Within r2SCAN meta-GGA, BeB2C2 (Imm2, orthorhombic) is found to have a density ρ of 2.31 g/cm^3 and a cohesive energy (E_coh) of 6.39 eV/atom.
Within r2SCAN meta-GGA, LiYSn (F-43m) is found to have a V/N of 28.6 Å³ per atom.
Within GGA-PBE, MoNiP8 (molybdenum nickel phosphide) (P-31c, trigonal) is found to have a density ρ of 4.50 g/cm^3, an energy above the lowest-energy combination of other phases of 2 meV atom⁻¹, a cohesive energy (E_coh) of 4.20 eV/atom and a density of states at the Fermi level of 0.19 per eV per atom.
Within r2SCAN meta-GGA, NbCoB (niobium cobalt boride) (P4/nmm, tetragonal) is found to have an enthalpy of formation of -0.47 eV/atom.
Within r2SCAN meta-GGA, Cs2AgGdBr6 (cesium silver gadolinium bromide) (Fm-3m, cubic) (element: Br) is found to have an electric field gradient Vzz at the Br site of 12.97 10²¹ V/m², a Br quadrupolar asymmetry parameter ηQ of 0.00, a ⁷⁹Br nuclear quadrupole coupling constant of 96.80 MHz and a ν_NQR(⁷⁹Br) of 48.4 MHz.
RbKIBr (R3m) was studied in GGA-PBE, where its density ρ equals 3.08 g/cm^3, its energy above the lowest-energy combination of other phases equals 11 meV atom⁻¹ and its cohesive energy (E_coh) equals 2.72 eV/atom.
K2UTcO6 (potassium uranium technetium oxide) (Fm-3m, cubic) was studied in r2SCAN meta-GGA, where its density ρ equals 6.17 g/cm^3, its energy above the lowest-energy combination of other phases equals -20 meV atom⁻¹ and its cohesive energy (E_coh) equals 5.57 eV/atom.
Cs4Pb9 (R32) was studied in r2SCAN meta-GGA, where its enthalpy of formation equals -0.30 eV/atom.
La2NiGeO6 (R-3, rhombohedral) was studied in r2SCAN+U, where its largest atom-resolved magnetic moment equals 1.69 μ_B, its saturation magnetic polarisation Js equals 0.00 T and its lowest energy among non-FM spin configurations, referenced to FM equals -9.4 meV per magnetic atom.
Within r2SCAN+D4, tetradymite-type Sb2Te2Se (R-3m) is found to have a net magnetization of 0.00 μ_B/atom.
Within r2SCAN+rVV10, NaAcTc2O6 (sodium actinium technetium oxide) (Pmn21, orthorhombic) is found to have an enthalpy of formation of -2.35 eV/atom.
vacancy-ordered double perovskite cesium hexabromostannate was studied in r2SCAN meta-GGA, where its electronic dielectric permittivity εel (r2SCAN meta-GGA) equals 3.38.